| Compound | Space group | Case | Theory | Result | observed |
|---|---|---|---|---|---|
| BaCaZr2O6 | P4/mmm | on the lattice of BaCaTi2O6 | DFT (PBEsol) | theoretical E_g (direct) 3.326 eV | - |
| Ga4AlP5 | I-4m2 | - | hybrid DFT (HSE06) | theoretical E_g (direct) 2.276 eV; median energy of optical transitions 5.415 eV | - |
| cubic perovskite rubidium lead trichloride | - | - | HISS | theoretical E_g (direct) 3.060 eV | - |
| C7H4Cl2O | P21 | -3% isotropic strain within the (001) plane | DFT (LDA) | theoretical E_g (direct) 2.633 eV | - |
| Mg2ZrPbO6 (magnesium zirconium lead oxide) | R3 | +1% isotropic strain within the (0001) plane | RS-DDH | theoretical E_g (direct) 4.428 eV | - |
| GaIn2BNP3 | P1 | +2% isotropic strain within the (010) plane | AM05 | theoretical E_g (direct) 0.228 eV | - |
| C6H6N2O5 | P21/c | - | rVV10 | theoretical E_g (direct) 2.309 eV | - |
| In3BN4 | Imm2 | - | SCAN | theoretical E_g (direct) 0.147 eV | - |
| 8H-zinc sulphide | P63mc | +1.2% isotropic strain within the (11-20) plane | N12 | theoretical E_g (direct) 2.304 eV | unstrained ZnS (8H, P63mc): band gap = 3.83 eV |
| Cu2CdSiTe3S | Pc | - | hybrid DFT (HSE06) | theoretical E_g (direct) 1.362 eV | - |
| CaZnAs (calcium zinc arsenide) | C2/m | - | OFR2 | theoretical E_g (direct) 0.910 eV | - |
| Pb3CdSe4 | I4/mmm | at 4 GPa | M06-SX | theoretical E_g (direct) 0.484 eV | - |